DFT results

formula	symmetry	case	theory	remark	result
ZnAu2F8	P21/c	H interstitial defect (H_{i})	r2SCAN with HSE06 band edges	-	unpaired-spin count for q = -1 2
Na2BO2(OH)	Pnma	at 300 K	DFT (r2SCAN)	-	lattice thermal conductivity along the a axis 3.0 W/(m·K); κ_lat (b axis) 3.6 W/(m·K); phonon thermal conductivity parallel to c 1.5 W/(m·K)
Bi2SiO5(100)/NaLuS2(10-14) stack	-	-	r2SCAN+rVV10 with HSE06 band edges	this method missed its lab check	CBM of Bi2SiO5 relative to NaLuS2 -1.03 eV
C10H12N2O4Zn	P2/c	n-type conduction	r2SCAN + spin-orbit coupling	The electrons are so heavy that they may hop rather than move in bands, which the calculation assumes	maximum power factor divided by relaxation time at 300 K 7.5 ×10¹⁰ W/(m K² s); maximum power factor divided by relaxation time at 600 K 7.2 ×10¹⁰ W/(m K² s); maximum power factor divided by relaxation time at 900 K 5.8 ×10¹⁰ W/(m K² s)